Relaxed structures from a DFT study of Ga on Si's site next to P on Si's site in SiC (P63mc); 4H polytype

They can include metastable forms, forms that only their symmetry keeps from distorting, and reference structures, such as a clean host or a free molecule. Many lattices were held, and may come from another functional. Learned potentials proposed many of the starting structures, and made any amorphous part.

A supercell with the defect (48 C, 1 Ga, 1 P and 46 Si atoms), relaxed in r2SCAN:
96
Lattice="9.2337 5.3311 0 -9.2337 5.3311 0 0 5.3311 10.0772" pbc="T T T"
Si -1.539 2.66 0.009
Si 6.164 5.339 0.01
Si 9.227 5.336 0.009
C -1.54 2.679 1.911
C 1.539 2.662 1.884
C -6.154 5.328 1.891
C -3.079 5.33 1.88
C -0.004 5.331 1.896
C 3.081 5.329 1.885
C 6.144 5.326 1.901
C -4.614 7.993 1.892
C -1.544 7.996 1.891
C 1.539 7.995 1.89
C 4.617 7.994 1.886
C 0.009 10.658 1.904
Si 0 1.778 2.521
Si -4.612 4.442 2.497
Si 1.542 4.438 2.511
Si 4.617 4.439 2.523
Si -1.547 4.45 2.516
Si -6.157 7.106 2.516
Si -3.077 7.097 2.508
Si 0.001 7.109 2.522
Si 3.078 7.106 2.515
Si 6.157 7.105 2.521
Si -1.54 9.778 2.517
Si 1.541 9.77 2.523
C 1.537 4.437 4.397
C -1.593 4.475 4.44
C -3.079 7.044 4.435
C -6.158 7.105 4.412
C 0.002 7.108 4.415
C 3.084 7.112 4.411
C 6.154 7.105 4.416
C -4.612 9.757 4.416
C -1.542 9.77 4.4
C 1.551 9.771 4.417
C 4.66 9.795 4.413
C -0.005 12.451 4.415
P -3.094 5.322 5.049
Si 3.079 5.326 5.042
Si -7.696 7.999 5.043
Si 1.54 7.995 5.047
Si 4.622 7.984 5.048
Si -3.076 10.658 5.044
Si -0.002 10.665 5.042
Si 3.071 10.672 5.049
Si 0.016 5.34 5.058
Si -4.629 7.989 5.052
Si -1.524 8.006 5.058
Si 7.684 7.991 5.052
C 6.069 10.613 6.825
C 0.089 5.279 6.895
C -4.612 7.995 6.928
C 1.533 7.993 6.93
C 4.603 7.986 6.926
C -1.54 8.1 6.893
C -6.14 10.658 6.926
C -3.082 10.679 6.928
C 0.004 10.68 6.926
C 3.062 10.657 6.928
C -1.539 13.334 6.928
C 1.551 13.315 6.928
Si -3.067 8.9 7.549
Si 6.141 8.876 7.539
Si 4.601 11.546 7.539
Ga -1.528 6.228 7.561
Si 1.545 6.206 7.551
Si -6.154 8.885 7.556
Si -0.01 8.899 7.551
Si 3.068 8.881 7.557
Si -4.618 11.549 7.555
Si -1.539 11.557 7.555
Si 1.535 11.553 7.557
Si 0.017 14.221 7.552
C -3.076 8.888 9.449
C 6.153 8.898 9.438
C 4.625 11.547 9.437
C 1.538 6.218 9.452
C -6.155 8.886 9.452
C -0.004 8.888 9.453
C 3.076 8.886 9.452
C -4.618 11.554 9.452
C -1.539 11.555 9.451
C 1.539 11.552 9.455
C 0.001 14.22 9.453
C -1.543 6.221 9.559
Si -4.611 7.996 10.062
Si 1.535 7.994 10.068
Si 4.619 8.001 10.068
Si -6.158 10.663 10.071
Si -3.076 10.662 10.062
Si -0.002 10.661 10.074
Si 3.082 10.662 10.068
Si -1.539 13.334 10.066
Si 1.538 13.33 10.073

A supercell with the defect (48 C, 1 Ga, 1 P and 46 Si atoms), relaxed in HSE06:
96
Lattice="9.2337 5.3311 0 -9.2337 5.3311 0 0 5.3311 10.0772" pbc="T T T"
Si -1.539 2.661 0.01
Si 6.164 5.339 0.01
Si 9.227 5.336 0.009
C -1.54 2.679 1.912
C 1.539 2.662 1.884
C -6.154 5.328 1.892
C -3.079 5.33 1.881
C -0.004 5.331 1.896
C 3.081 5.329 1.885
C 6.144 5.326 1.902
C -4.614 7.993 1.893
C -1.545 7.996 1.891
C 1.539 7.995 1.89
C 4.617 7.994 1.886
C 0.009 10.658 1.905
Si 0 1.778 2.52
Si -4.612 4.442 2.497
Si 1.542 4.438 2.511
Si 4.616 4.439 2.524
Si -1.547 4.45 2.517
Si -6.157 7.106 2.516
Si -3.078 7.097 2.508
Si 0.001 7.11 2.522
Si 3.078 7.105 2.515
Si 6.157 7.105 2.521
Si -1.54 9.778 2.516
Si 1.541 9.77 2.524
C 1.537 4.437 4.396
C -1.595 4.476 4.441
C -3.079 7.042 4.436
C -6.157 7.105 4.413
C 0.002 7.108 4.415
C 3.084 7.112 4.411
C 6.154 7.105 4.416
C -4.612 9.757 4.417
C -1.543 9.77 4.4
C 1.551 9.771 4.417
C 4.661 9.796 4.414
C -0.005 12.451 4.415
P -3.094 5.322 5.046
Si 3.079 5.326 5.041
Si -7.696 7.999 5.043
Si 1.54 7.995 5.047
Si 4.622 7.984 5.048
Si -3.076 10.658 5.043
Si -0.002 10.665 5.041
Si 3.072 10.671 5.049
Si 0.016 5.339 5.057
Si -4.629 7.988 5.052
Si -1.524 8.006 5.057
Si 7.684 7.991 5.052
C 6.069 10.613 6.823
C 0.089 5.279 6.895
C -4.612 7.995 6.928
C 1.533 7.994 6.93
C 4.603 7.986 6.927
C -1.54 8.1 6.894
C -6.14 10.659 6.926
C -3.082 10.68 6.928
C 0.004 10.68 6.927
C 3.062 10.657 6.928
C -1.539 13.334 6.929
C 1.551 13.315 6.928
Si -3.067 8.901 7.549
Si 6.141 8.876 7.538
Si 4.601 11.546 7.539
Ga -1.528 6.227 7.56
Si 1.545 6.206 7.551
Si -6.154 8.885 7.556
Si -0.01 8.9 7.551
Si 3.068 8.881 7.557
Si -4.618 11.549 7.555
Si -1.539 11.557 7.555
Si 1.535 11.553 7.558
Si 0.018 14.22 7.552
C -3.076 8.889 9.45
C 6.153 8.899 9.438
C 4.625 11.547 9.437
C 1.538 6.218 9.452
C -6.155 8.886 9.452
C -0.004 8.888 9.453
C 3.077 8.886 9.452
C -4.618 11.554 9.452
C -1.539 11.556 9.451
C 1.539 11.552 9.456
C 0.001 14.22 9.453
C -1.543 6.221 9.559
Si -4.611 7.996 10.062
Si 1.535 7.994 10.067
Si 4.619 8.001 10.068
Si -6.158 10.664 10.07
Si -3.076 10.663 10.062
Si -0.002 10.661 10.074
Si 3.083 10.662 10.068
Si -1.539 13.335 10.065
Si 1.538 13.33 10.073

A supercell with the defect (48 C, 1 Ga, 1 P and 46 Si atoms), relaxed in PBEsol:
96
Lattice="9.2337 5.3311 0 -9.2337 5.3311 0 0 5.3311 10.0772" pbc="T T T"
Si -1.539 2.661 0.008
Si 6.164 5.338 0.009
Si 9.228 5.336 0.008
C -1.54 2.679 1.91
C 1.539 2.662 1.884
C -6.154 5.328 1.892
C -3.079 5.33 1.881
C -0.003 5.331 1.896
C 3.081 5.329 1.885
C 6.144 5.326 1.901
C -4.614 7.993 1.892
C -1.545 7.996 1.891
C 1.539 7.995 1.89
C 4.617 7.994 1.886
C 0.009 10.658 1.903
Si 0 1.778 2.52
Si -4.612 4.441 2.498
Si 1.542 4.438 2.511
Si 4.616 4.439 2.524
Si -1.546 4.45 2.517
Si -6.157 7.106 2.516
Si -3.077 7.098 2.509
Si 0.001 7.11 2.521
Si 3.078 7.105 2.515
Si 6.157 7.105 2.52
Si -1.54 9.778 2.516
Si 1.541 9.77 2.524
C 1.536 4.438 4.396
C -1.595 4.477 4.441
C -3.078 7.041 4.436
C -6.157 7.105 4.412
C 0.002 7.108 4.414
C 3.084 7.112 4.411
C 6.155 7.105 4.415
C -4.612 9.757 4.416
C -1.542 9.77 4.4
C 1.551 9.771 4.417
C 4.662 9.796 4.414
C -0.005 12.451 4.415
P -3.093 5.323 5.047
Si 3.078 5.326 5.042
Si -7.695 7.999 5.043
Si 1.539 7.995 5.047
Si 4.623 7.986 5.048
Si -3.076 10.658 5.044
Si -0.002 10.665 5.041
Si 3.073 10.671 5.049
Si 0.014 5.339 5.057
Si -4.628 7.988 5.052
Si -1.525 8.005 5.057
Si 7.684 7.992 5.051
C 6.073 10.616 6.825
C 0.084 5.282 6.897
C -4.612 7.995 6.929
C 1.533 7.993 6.93
C 4.602 7.986 6.927
C -1.541 8.094 6.896
C -6.141 10.659 6.926
C -3.082 10.679 6.928
C 0.004 10.679 6.926
C 3.063 10.657 6.929
C -1.539 13.334 6.929
C 1.55 13.316 6.928
Si 6.142 8.877 7.539
Si 4.602 11.547 7.54
Ga -1.53 6.227 7.559
Si 1.544 6.207 7.552
Si -6.155 8.886 7.556
Si -3.068 8.9 7.55
Si -0.01 8.899 7.551
Si 3.068 8.881 7.557
Si -4.619 11.55 7.555
Si -1.539 11.556 7.555
Si 1.535 11.553 7.558
Si 0.016 14.22 7.553
C -3.076 8.888 9.45
C 6.153 8.899 9.438
C 4.625 11.547 9.437
C 1.538 6.218 9.451
C -6.155 8.886 9.452
C -0.004 8.888 9.452
C 3.077 8.886 9.453
C -4.618 11.554 9.452
C -1.539 11.556 9.451
C 1.539 11.552 9.456
C 0.001 14.219 9.453
C -1.543 6.221 9.552
Si -4.611 7.996 10.062
Si 1.535 7.994 10.067
Si 4.619 8.001 10.068
Si -6.158 10.663 10.071
Si -3.076 10.663 10.062
Si -0.002 10.661 10.074
Si 3.083 10.662 10.068
Si -1.54 13.335 10.066
Si 1.538 13.33 10.073

A supercell with the defect (48 C, 1 Ga, 1 P and 46 Si atoms), relaxed in RPBE:
96
Lattice="9.2337 5.3311 0 -9.2337 5.3311 0 0 5.3311 10.0772" pbc="T T T"
Si -1.539 2.662 0.01
Si 6.163 5.338 0.011
Si 9.229 5.335 0.01
C -1.54 2.679 1.912
C 1.539 2.662 1.884
C -6.155 5.328 1.891
C -3.079 5.33 1.881
C -0.003 5.331 1.896
C 3.081 5.329 1.885
C 6.144 5.326 1.902
C -4.614 7.993 1.892
C -1.544 7.997 1.891
C 1.539 7.995 1.89
C 4.617 7.993 1.886
C 0.01 10.658 1.905
Si 0.001 1.778 2.521
Si -4.613 4.441 2.497
Si 1.542 4.438 2.51
Si 4.616 4.439 2.524
Si -1.546 4.451 2.517
Si -6.157 7.106 2.516
Si -3.078 7.098 2.509
Si 0.001 7.11 2.521
Si 3.078 7.105 2.515
Si 6.157 7.105 2.521
Si -1.54 9.779 2.516
Si 1.541 9.77 2.524
C 1.537 4.437 4.395
C -1.592 4.475 4.44
C -3.078 7.045 4.434
C -6.157 7.104 4.412
C 0.001 7.108 4.414
C 3.084 7.112 4.41
C 6.154 7.105 4.415
C -4.612 9.757 4.417
C -1.542 9.771 4.399
C 1.55 9.771 4.417
C 4.658 9.794 4.412
C -0.005 12.451 4.415
P -3.094 5.322 5.047
Si 3.078 5.326 5.041
Si -7.695 7.999 5.043
Si 1.539 7.994 5.047
Si 4.622 7.985 5.048
Si -3.076 10.658 5.043
Si -0.002 10.665 5.041
Si 3.072 10.67 5.049
Si 0.016 5.338 5.055
Si -4.628 7.989 5.052
Si -1.525 8.007 5.055
Si 7.685 7.991 5.051
C 6.067 10.612 6.826
C 0.09 5.278 6.894
C -4.612 7.995 6.929
C 1.533 7.993 6.931
C 4.602 7.986 6.927
C -1.541 8.101 6.893
C -6.14 10.658 6.926
C -3.082 10.68 6.928
C 0.004 10.681 6.927
C 3.062 10.657 6.928
C -1.538 13.334 6.929
C 1.551 13.315 6.928
Si 6.141 8.875 7.539
Si 4.6 11.546 7.541
Ga -1.529 6.227 7.561
Si 1.546 6.206 7.552
Si -6.154 8.885 7.556
Si -3.068 8.901 7.55
Si -0.01 8.901 7.551
Si 3.067 8.881 7.557
Si -4.619 11.55 7.555
Si -1.539 11.557 7.555
Si 1.535 11.553 7.558
Si 0.017 14.219 7.553
C -3.076 8.888 9.45
C 6.153 8.899 9.438
C 4.625 11.547 9.437
C 1.538 6.218 9.451
C -6.155 8.886 9.452
C -0.004 8.888 9.452
C 3.076 8.886 9.452
C -4.618 11.554 9.452
C -1.539 11.556 9.451
C 1.539 11.552 9.455
C 0.001 14.22 9.453
C -1.543 6.221 9.561
Si -4.611 7.996 10.062
Si 1.535 7.994 10.067
Si 4.619 8.001 10.068
Si -6.158 10.663 10.07
Si -3.076 10.663 10.062
Si -0.001 10.661 10.074
Si 3.083 10.662 10.068
Si -1.539 13.335 10.065
Si 1.538 13.33 10.073
